Computed values

formula	system	functional	remark	isotropic ¹⁷O hyperfine coupling [MHz]	principal ¹⁷O hyperfine value (smallest in size) [MHz]	principal ¹⁷O hyperfine value (middle in size) [MHz]	principal ¹⁷O hyperfine value (largest in size) [MHz]
amorphous InGaZnO4 of low density (5.24 g/cm³)	O atom (neighbours Ga at 1.87 Å (which has 4 O), Zn at 1.88 Å (4 O), In at 2.07 Å (3 O); 3.45 Å from the defect) at an O vacancy holding one H (charge 0; as H on metal; the missing O was bonded to 2 Ga and 2 Zn; nearest metals Ga at 1.7 Å, Zn at 2.5 Å, Ga at 2.9 Å, In at 3.3 Å and Zn at 3.5 Å)	LAK on r2SCAN geometries	not checked against measurements; a learned potential made the glass; this form is never the stable one in HSE06	-50.2	-41.0	-41.2	-68.6
amorphous In-Ga-Zn oxide (In:Ga:Zn = 1:2:1)	O atom (neighbours Ga at 1.85 Å (which has 4 O), Zn at 1.94 Å (5 O), In at 2.10 Å (6 O); H at 2.10 Å; 2.1 Å from the defect) at interstitial H (charge 0; as unbonded H; nearest metals Zn at 2.3 Å, Ga at 2.5 Å, Zn at 2.7 Å, Ga at 2.7 Å and In at 2.7 Å)	r²SCAN	a learned potential made the glass; this form is never the stable one in HSE06	-70.0	-52.0	-52.0	-106
a-In–Ga–Zn–O with cation ratio In:Ga:Zn = 2:1:2	O atom (neighbours Zn at 1.95 Å (which has 4 O), Zn at 2.09 Å (4 O), In at 2.15 Å (5 O), Zn at 2.16 Å (4 O); 2.66 Å from the defect) at interstitial H (charge 0; as H on metal; nearest metals Zn at 1.7 Å, Ga at 3.0 Å, Zn at 3.4 Å, In at 3.4 Å and In at 3.5 Å)	HSE06 on r2SCAN geometries	a learned potential made the glass; the structure isn't a minimum in HSE06; this form is never the stable one in HSE06	-41.2	-23.7	-24.2	-75.7
amorphous Ga-Zn-O with Ga:Zn = 2:1	O atom (neighbours Ga at 1.81 Å (which has 4 O), Ga at 1.90 Å (4 O), Ga at 2.14 Å (5 O); 2.38 Å from the defect) at an O vacancy (charge +1; the missing O was bonded to 2 Ga and 1 Zn; nearest metals Zn at 1.6 Å, Ga at 1.7 Å, Ga at 3.1 Å, Ga at 3.3 Å and Ga at 3.3 Å)	HSE06 on r2SCAN geometries	not checked against measurements; a learned potential made the glass; this form is never the stable one in HSE06	-47.5	-34.6	-34.8	-73.1
amorphous Ga-Zn oxide (Ga:Zn = 5:1)	O atom (neighbours Ga at 1.83 Å (which has 4 O), Ga at 1.88 Å (4 O), Ga at 1.94 Å (3 O); 2.7 Å from the defect) at an O vacancy (charge +1; the missing O was bonded to 3 Ga; nearest metals Ga at 1.8 Å, Ga at 1.9 Å, Ga at 2.9 Å, Zn at 3.7 Å and Ga at 3.7 Å)	r²SCAN	not checked against measurements; a learned potential made the glass; this form is never the stable one in HSE06	-92.0	-83.0	-83.0	-110
a-In–Ga–Zn–O with cation ratio In:Ga:Zn = 1:3:6	O atom (neighbours Ga at 1.86 Å (which has 3 O), Zn at 2.01 Å (5 O), Zn at 2.05 Å (4 O), Zn at 2.20 Å (4 O); 1.71 Å from the defect) at an O vacancy holding one H (charge 0; as H on metal; the missing O was bonded to 1 Ga and 3 Zn; nearest metals Zn at 1.5 Å, Ga at 2.1 Å, Zn at 2.6 Å, Zn at 3.1 Å and Ga at 3.2 Å)	LAK on r2SCAN geometries	not checked against measurements; a learned potential made the glass; this form is never the stable one in HSE06	-37.0	-21.2	-21.6	-68.2
Ga2O3 in the amorphous state	O atom (neighbours Ga at 1.84 Å (which has 4 O), Ga at 1.87 Å (4 O), Ga at 2.22 Å (5 O); 2.76 Å from the defect) at an O vacancy holding one H (charge 0; as H on metal; the missing O was bonded to 3 Ga; nearest metals Ga at 1.8 Å, Ga at 2.0 Å, Ga at 2.1 Å, Ga at 3.2 Å and Ga at 3.4 Å)	HSE06 on r2SCAN geometries	not checked against measurements; a learned potential made the glass; this form is never the stable one in HSE06	-31.6	-25.9	-26.0	-42.8
amorphous Ga-Zn-O with Ga:Zn = 1:2	O atom (neighbours Zn at 1.91 Å (which has 4 O), Zn at 2.01 Å (3 O), Zn at 2.05 Å (4 O), Zn at 2.19 Å (4 O); 3.65 Å from the defect) at an O vacancy holding one H (charge 0; as H on metal; the missing O was bonded to 2 Ga and 2 Zn; nearest metals Ga at 1.8 Å, Zn at 2.6 Å, Zn at 2.8 Å, Zn at 3.3 Å and Ga at 3.4 Å)	HSE06 on r2SCAN geometries	not checked against measurements; a learned potential made the glass; this form is never the stable one in HSE06	-44.3	-31.3	-31.5	-70.1
amorphous In-Ga-O with In:Ga = 1:1	O atom (neighbours Ga at 1.85 Å (which has 5 O), In at 2.09 Å (5 O), In at 2.18 Å (6 O); 3.73 Å from the defect) at an O vacancy (charge +1; the missing O was bonded to 3 In; nearest metals In at 2.0 Å, In at 2.1 Å, In at 2.5 Å, Ga at 3.4 Å and In at 3.4 Å)	r²SCAN	not checked against measurements; a learned potential made the glass; this form is never the stable one in HSE06	-33.5	-24.9	-25.1	-50.5
a-In–Ga–Zn–O with cation ratio In:Ga:Zn = 5:1:6	O atom (neighbours Zn at 1.93 Å (which has 3 O), Zn at 2.00 Å (4 O), Zn at 2.01 Å (4 O), Zn at 2.01 Å (4 O); 2.21 Å from the defect) at an O vacancy (charge +1; the missing O was bonded to 1 In and 3 Zn; nearest metals In at 1.6 Å, Zn at 2.0 Å, Zn at 2.2 Å, Zn at 2.6 Å and Zn at 3.0 Å)	HSE06 on r2SCAN geometries	not checked against measurements; a learned potential made the glass; this form is never the stable one in HSE06	-61.0	-50.4	-50.7	-82.0
amorphous In-Ga-O with In:Ga = 1:5	O atom (neighbours Ga at 1.86 Å (which has 5 O), In at 2.14 Å (5 O); H at 0.994 Å; 0.99 Å from the defect) at interstitial H (charge 0; as a hydroxyl; nearest metals Ga at 2.1 Å, Ga at 2.4 Å, In at 2.7 Å, Ga at 2.7 Å and Ga at 3.3 Å)	LAK on r2SCAN geometries	not checked against measurements; a learned potential made the glass; this form is never the stable one in HSE06	-84.0	-70.0	-70.0	-110
a-In–Ga–Zn–O with cation ratio In:Ga:Zn = 3:1:1	O atom (neighbours In at 2.07 Å (which has 4 O), In at 2.13 Å (4 O), In at 2.40 Å (6 O); 2.1 Å from the defect) at an O vacancy (charge +1; the missing O was bonded to 4 In; nearest metals In at 1.9 Å, In at 2.1 Å, In at 2.3 Å, In at 2.8 Å and Zn at 3.8 Å)	HSE06 on r2SCAN geometries	not checked against measurements; a learned potential made the glass; the structure isn't a minimum in HSE06; this form is never the stable one in HSE06	-53.4	-39.3	-39.5	-81.3
amorphous Ga-Zn-O with Ga:Zn = 1:5	O atom (neighbours Zn at 1.95 Å (which has 3 O), Zn at 1.96 Å (4 O), Zn at 2.10 Å (4 O), Zn at 2.17 Å (5 O); 2.36 Å from the defect) at an O vacancy (charge +1; the missing O was bonded to 1 Ga and 2 Zn; nearest metals Zn at 1.5 Å, Zn at 1.8 Å, Ga at 2.9 Å, Zn at 3.0 Å and Zn at 3.5 Å)	LAK on r2SCAN geometries	not checked against measurements; a learned potential made the glass; it may ionize in a larger cell; this form is never the stable one in HSE06	-67.2	-56.4	-56.8	-88.3
a-In–Ga–Zn–O with cation ratio In:Ga:Zn = 2:1:3	O atom (neighbours Ga at 1.83 Å (which has 4 O), Zn at 1.95 Å (4 O), In at 2.10 Å (6 O); H at 2.20 Å; 2.2 Å from the defect) at interstitial H (charge 0; as H on metal; nearest metals Zn at 1.8 Å, Zn at 1.9 Å, Zn at 2.6 Å, Ga at 2.6 Å and Zn at 3.0 Å)	LAK on r2SCAN geometries	a learned potential made the glass; the structure isn't a minimum in HSE06; this form is never the stable one in HSE06	-30.4	-12.5	-12.7	-66.0
amorphous Ga-Zn-O with Ga:Zn = 1:1	O atom (neighbours Ga at 1.87 Å (which has 4 O), Ga at 1.88 Å (4 O), Zn at 2.00 Å (3 O); 3.35 Å from the defect) at an O vacancy holding one H (charge 0; as H on metal; the missing O was bonded to 2 Ga and 1 Zn; nearest metals Ga at 1.8 Å, Zn at 2.0 Å, Ga at 2.9 Å, Zn at 3.0 Å and Zn at 3.1 Å)	r²SCAN	not checked against measurements; a learned potential made the glass; this form is never the stable one in HSE06	-63.4	-53.4	-53.6	-83.2
amorphous In-Ga-O with In:Ga = 2:1	O atom (neighbours Ga at 1.97 Å (which has 5 O), In at 2.09 Å (6 O), In at 2.10 Å (5 O); 3.15 Å from the defect) at an O vacancy (charge +1; the missing O was bonded to 3 In; nearest metals In at 1.9 Å, In at 2.1 Å, In at 2.3 Å, In at 3.4 Å and In at 3.4 Å)	r²SCAN	not checked against measurements; a learned potential made the glass; this form is never the stable one in HSE06	-53.8	-40.7	-41.1	-79.5